Simulation summary

Within an optimally tuned hybrid with spin-orbit coupling, CuAlGe2As4 (I-4) is found to have a theoretical band gap of 0.79 eV.
Mg4B6O13 (I-43m) was studied in HSE06 hybrid DFT, where its theoretical band gap equals 6.74 eV.
Within HSE06 hybrid DFT, Li3UO4 (I4/mmm) is found to have a theoretical band gap of 3.66 eV.
Li4Br3Cl (R-3m) was studied in r²SCAN+rVV10, where its theoretical band gap equals 5.91 eV.